Simulation summary

formula, symmetry, case, method, surface energy [J/m2]
Cd5S3SeTe, "Imm2, no. 44", "(010) slab, 4.3-Å-thick slab", DFT (r2SCAN), 0.32
AgAl, "C2/m, no. 12", "(100) slab, 8.2-Å-thick slab", EAM (force field), 0.99
CaRhSiN, P4/nmm, "(100) surface, 3.9 Å film", r²SCAN+D3(BJ), 1.62
Co3Cu, "R-3m, no. 166", "(11-20) slab, 4.9-Å-thick slab", DFT-PBEsol, 2.63